Computed values

- trigonal BiNb2PS4 (space group P-3m1, trigonal): WC (remark: doubtful: it includes the strain energy of another functional's geometry) enthalpy of formation -0.82 eV/atom